Simulation summary

Crystal, Space group, Case, expt., Functional, Electron affinity [eV]
ilmenite-type lithium niobate, #148, "(0001) facet, d_slab = 14.2 Å", LiNbO3 (R3c): electron affinity 1.5 eV, HSE06@PBE, 1.97